According to MACE-MPA-0 (machine-learned potential), Ge1 Si4 Sn3 [No. 38] (remark: without LO-TO splitting) has a top zone-centre optical mode of 388 1/cm. According to PET-OMAD-S+D3(BJ) (machine-learned potential), GaAl4As5 [R3m] (remark: without LO-TO splitting) has a top zone-centre optical mode of 390 1/cm. According to PBEsol+D3, Mg3Zn2Se5 [I-4m2] (remark: without LO-TO splitting) has a top zone-centre optical mode of 351 1/cm. According to DFT (PBEsol), Al2 In1 Ti3 [No. 123] (remark: without LO-TO splitting) has a top zone-centre optical mode of 318 1/cm. At the hybrid DFT (HSE06) level, AuInAg2 [P4mm] (remark: without LO-TO splitting) shows a top zone-centre optical mode of 142 1/cm. At the DFT (PBEsol) level, Ag3NbS3Se [R3m] (remark: without LO-TO splitting) shows a top zone-centre optical mode of 386 1/cm. According to DFT (PBEsol), Mg2 O1 Sc6 [No. 225] (remark: without LO-TO splitting) has a top zone-centre optical mode of 380 1/cm. At the PET-MAD-S 1.6 (machine-learned potential) level, Cu2 Hg1 Se2 Si1 Te2 [No. 42] (remark: without LO-TO splitting) shows a top zone-centre optical mode of 369 1/cm. At the DFT (PBEsol) level, O2 Zn1 [No. 205] (remark: without LO-TO splitting) shows a top zone-centre optical mode of 869 1/cm. According to DFT (PBEsol), As4 Au2 Ba3 Cd2 [No. 164] (remark: without LO-TO splitting) has a top zone-centre optical mode of 168 1/cm. According to rVV10, Ge2TeSe6 [C2/m] (on the lattice of Sn2TeSe6) (remark: without LO-TO splitting) has a top zone-centre optical mode of 223 1/cm. According to MACE-MPA-0 (machine-learned potential), Hf1 Pt1 Si1 [No. 216] (remark: without LO-TO splitting) has a top zone-centre optical mode of 274 1/cm.